First-principles data

rutile-type iridium(IV) oxide, substitutional copper impurity at the iridium site (Cu_Ir), 1 in 16; HSE03; largest single-site spin moment (m_max) 0.786 μ_B
cubic perovskite BaNbO₃, substitutional tungsten impurity at the niobium site (W_Nb), 1 in 7; r2SCAN (remark: doubtful); energy of substitution 2.62 eV
BaMoF₆ (R-3); PBEsol; polycrystalline transverse sound velocity 2.041 km/s; Debye characteristic temperature from elastic data 238.5 K
AlB₄P₃As₂ (R3m); RS-DDH; computed width of the largest electronic gap close to E_F 0.935 eV; computed E_gap (HOMO-LUMO) 0.935 eV
Mo₃VSe₄Te₄ (P3m1), substitutional sulfur impurity at the tellurium site (S_Te) (site 4 of 4), 8.33% S; r²SCAN+rVV10; cell length a 3.415 Å; c lattice constant 27.05 Å; ⟨d⟩ from the doped site to its 3 NNs 2.410 Å; relative change in volume per atom -1.100 %
Mn₂Ag₂AlS₆ (C2/m), (010) surface, 10.1 Å film; r2SCAN; electron affinity (EA) 5.30 eV
Hf4GaSnN2 (P-6m2), Zr substituting for Hf (site 2 of 2), 1 in 16; HSE06 (remark: doubtful); density of states within about 0.4 eV of the Fermi energy 0.289 states/eV per atom
RuCo₅Ni (R3m), (11-20) surface, 5.0 Å film; r2SCAN; surface energy γ 2.51 J/m²
Ag8Al3 (C2/m), neutral Ag vacancy (site 2 of 4), 33-atom cell; LDA; density of states within about 0.4 eV of the Fermi energy 0.279 states/eV per atom
Sr₂CaAu₂ (P4/mbm), substitutional scandium impurity at the calcium site (Sc_Ca), 1 in 6; r2SCAN; cell length a 8.174 Å; c lattice constant 4.519 Å; ⟨d⟩ from the doped site to its 4 NNs 3.007 Å; relative change in volume per atom -1.313 %
TiNiGe2 (P4/nmm), (100) surface, 11.0 Å film; AM05 (remark: doubtful: it includes the strain energy of another functional's geometry); surface energy γ 1.88 J/m²
WMoVSe6 (Cm), sheet, 2 layers; BEEF-vdW; density of states within about 0.2 eV of the Fermi energy 0.224 states/eV per atom; spin polarisation of the electronic states near the Fermi level -44.43 %; largest single-site spin moment (m_max) 0.699 μ_B